According to r2SCAN meta-GGA, CuNa2P4O12 (C2/c, No. 15) has a magnetic moment of 0.05 Bohr magnetons per atom.
At the r²SCAN+U level, Sc2RhPuO8 (Cmmm) shows a magnetic moment of 0.00 Bohr magnetons per atom.